First-principles data

Ti4CoAl3 (Cm), Ir substituting for Co, 1 in 5 / r2SCAN / substitutional energy: -1.5 eV
cubic RhAsTe(001) surface (P2$_1$3), 6.2-Å-thick slab / vdW-DF-cx / theoretical E$_g$ (direct): 0.384 eV
trigonal HfZr$_2$SnSe$_8$ (P-3m1), gallium on the tin site (GaSn), site fraction 1/4 / LDA (remark: doubtful: the moment doesn't fit the electron count, so bands are partly filled on this k-mesh) / total spin moment per cell: 0.660 μ_B / highest spin magnetic moment among all atomic sites: 0.041 μ_B
tetragonal NpOS (P4/nmm) / r2SCAN (remark: doubtful) / DOS within ~0.2 eV of E$_F$: 1.034 states/eV per atom / spin polarization around the Fermi energy: 100 %
NbW2MoS8 (P1) / r²SCAN+D3(BJ) / DOS within ~0.4 eV of E$_F$: 0.267 states/eV per atom
rhombohedral H$_3$SBr (R3m) / HSE06+D3 / G$_{VRH}$: 7.25 GPa / isotropic Young's modulus in the Voigt–Reuss–Hill (VRH) scheme: 18.24 GPa / second-order elastic constant C$_{11}$: 33.94 GPa / second-order elastic constant C$_{12}$: 11.74 GPa / second-order elastic constant C$_{13}$: 10.78 GPa / second-order elastic constant C$_{33}$: 9.32 GPa
Pb2Sn2SeTe3 (Cmmm) / PET-OMAD-S (machine-learned potential) / V/N: 31 Å3/atom
monoclinic Mg$_2$ZrO$_4$ (C2/m) / PBEsol / electron effective mass m*: 0.72 m₀
tetragonal MgY$_2$Ag(110) surface (P4/mmm), 10.4-Å-thick slab / HISS / DOS within ~0.2 eV of E$_F$: 0.761 states/eV per atom
MgSiO$_3$ post-perovskite (Cmcm), germanium on the magnesium site (GeMg), site fraction 1/6 / DD-RSH-CAM / theoretical largest energy gap near the Fermi level: 6.254 eV / theoretical energy gap between occupied and unoccupied states: 6.254 eV; vs experimental value: undoped MgSiO3 (enstatite, Pbca): band gap = 8.8 eV (300 K, normal-incidence specular reflectance)
YPd6Ga4 (P-6m2), Cd substituting for Ga (9-fold site), 1 in 12 / PET-OMat-S (machine-learned potential) / substitutional energy: 1.5 eV
cubic K$_2$NaUCl$_6$ (Fm-3m) / OFR2 / E$_f$: -1.9 eV atom⁻¹
V3Mo2Ru (P4/mmm) / r2SCAN / DOS within ~0.4 eV of E$_F$: 0.649 states/eV per atom
tetragonal LaPdGeP(100) surface (P4/nmm), 10.4-Å-thick slab / r²SCAN+SOC / electron work function: 3.7 eV
trigonal Cd$_3$HgSe$_3$Te (P3m1), neutral cadmium self-interstitial (Cd$_\text{i}$), 32-atom simulation cell, with respect to the elemental phases / PBEsol / ΔE$_f$: 0.7 eV
HfWTi2O8 (Cmmm), (100) surface, 9.9 Å film / PBEsol / specific surface energy: 1.1 J/m2